La2O3(0001) (hexagonal, hydroxylated, 10.0 OH/nm²), Zr atom (in C6H18N3Zr; bonded to 3 N, and to 3 O of the surface) of the adsorbed product of the step O-H* + Zr(NMe2)4 → O-Zr(NMe2)3* + HNMe2, coverage 0.83 per nm² / HSE06 ΔSCF on r2SCAN+rVV10 geometries (remark: not checked against measurements; one of several forms of this termination; the surface is metastable, as it has a lower form; the product may have lower forms; a little less sure, as it converged slowly; less sure for a transition metal in a compound) / Zr 3d5/2 chemical shift relative to Zr bonded to 4 N in gaseous Zr(N(CH3)2)4: -1.28 eV